Computed values

With RPBE//r2SCAN+rVV10, we obtain for the reaction O(surface) + 2 HF(g) → 2 F(surface) + H2O(g) on fluorinated α-Al2O3(0001), with 15.3 bridging F per nm², after replacing 4.4 O per nm² by 2 F each (1.37 nm² cell) (remark: not checked against measurements; a rebuilt layer, which a real surface needn't reach) a mean reaction energy (from zero up to this coverage) of -0.65 eV and a mean reaction energy (from 2.9 per nm² up to this coverage) of -1.02 eV. With rev-vdW-DF2//r2SCAN+rVV10, we obtain for the reaction S(g) → S(surface) on S-covered Ir(111) at a coverage of 15.7 S atoms/nm², starting from the clean surface (simulation cell with a 0.76 nm² cross-section parallel to the surface) (remark: r2SCAN+rVV10 missed its lab check; a rebuilt layer, which a real surface needn't reach) a mean reaction energy (from zero up to this coverage) of -3.95 eV. With rev-vdW-DF2//r2SCAN+rVV10, we obtain for the reaction HBr(g) → Br(surface) + 1/2 H2(g) on initially bare NiAl(110), after adsorbing 4.3 Br per nm² (0.92 nm² cell) (remark: r2SCAN+rVV10 missed its lab check) a mean reaction energy (from zero up to this coverage) of -1.26 eV. With HSE06//r2SCAN+rVV10, we obtain for the reaction 2 N(surface) + 3/2 O2(g) → 3 O(surface) + N2(g) on initially clean β-Si₃N₄(101̄0) surface with 2 N replaced by 3 O at each of 1.5 sites per nm² (simulation cell with a 1.32 nm² cross-section parallel to the surface) (remark: not checked against measurements; a rebuilt layer, which a real surface needn't reach) a mean reaction energy (from zero up to this coverage) of -12.77 eV. Calculations on the reaction O(g) → O(surface) on O-covered Al(111) at a coverage of 14.5 O atoms/nm², starting from the clean surface (simulation cell with a 0.83 nm² cross-section parallel to the surface) with r2SCAN+rVV10 (remark: this method missed its lab check) yield a mean reaction energy (from zero up to this coverage) of -7.93 eV. With RPBE//r2SCAN+rVV10, we obtain for the reaction H2S(g) → S(surface) + H2(g) on S-covered Ni(100) at a coverage of 16.7 S atoms/nm², starting from the clean surface (simulation cell with a 0.96 nm² cross-section parallel to the surface) (remark: r2SCAN+rVV10 missed its lab check; a rebuilt layer, which a real surface needn't reach; its electronic state is in doubt) a mean reaction energy (from zero up to this coverage) of -0.90 eV. With r2SCAN+rVV10, we obtain for the reaction Br(g) → Br(surface) on initially bare Si0.5Ge0.5(100), with buckled dimers (p(2×2)), after adsorbing 4.9 Br per nm² (simulation cell with a 1.23 nm² cross-section parallel to the surface) (remark: this method missed its lab check on metals; one random arrangement of the alloy) a mean reaction energy (from zero up to this coverage) of -3.38 eV. Calculations on the reaction Cl(g) → Cl(surface) on Cl-adsorbed InP(110) (θ = 8.2 Cl/nm², initially adsorbate-free surface) (simulation cell with a 1.47 nm² cross-section parallel to the surface) with HSE06//r2SCAN+rVV10 (remark: r2SCAN+rVV10 missed its lab check on metals; a rebuilt layer, which a real surface needn't reach) yield a mean reaction energy (from zero up to this coverage) of -2.87 eV. Calculations on the reaction N(surface) + 3/2 F2(g) → 3 F(surface) + 1/2 N2(g) on AlN(10-10), with one F on each top Al and one H on each top N, after replacing 6.5 N per nm² by 3 F each (0.93 nm² cell) with rev-vdW-DF2//r2SCAN+rVV10 (remark: not checked against measurements; a rebuilt layer, which a real surface needn't reach) yield a mean reaction energy (from zero up to this coverage) of -10.32 eV. Calculations on the reaction HCl(g) → HCl(surface, split or whole) on hydroxylated monoclinic HfO₂(1̄11) with 2.3 terminal and 2.3 bridging OH per nm², after adsorption of 3.1 HCl per nm² (simulation cell with a 1.31 nm² cross-section parallel to the surface) with HSE06//r2SCAN+rVV10 (remark: not checked against measurements; a rebuilt layer, which a real surface needn't reach) yield a mean reaction energy (from zero up to this coverage) of -1.51 eV and a mean reaction energy (from 1.5 per nm² up to this coverage) of -1.40 eV. With HSE06//r2SCAN+rVV10, we obtain for the reaction 1/2 O2(g) → O(surface) on 4H-SiC(0001), with one H on each top Si atom, after adsorbing 12.2 O per nm² (simulation cell with a 0.98 nm² cross-section parallel to the surface) (remark: r2SCAN+rVV10 missed its lab check on metals; a rebuilt layer, which a real surface needn't reach; on the hexagonally stacked one of this polytype's two terraces) a mean reaction energy (from zero up to this coverage) of -4.28 eV and a mean reaction energy (from 6.1 per nm² up to this coverage) of -4.88 eV. Calculations on the reaction 1/2 H2(g) → H(surface) on initially bare diamond(100), with symmetric dimers (2×1), after adsorbing 11.9 H per nm² (1.01 nm² cell) with RPBE//r2SCAN+rVV10 (remark: r2SCAN+rVV10 missed its lab check on metals; r2SCAN+rVV10's magnetism here may be an artefact) yield a mean reaction energy (from zero up to this coverage) of -1.81 eV and a mean reaction energy (from 7.9 per nm² up to this coverage) of -1.73 eV.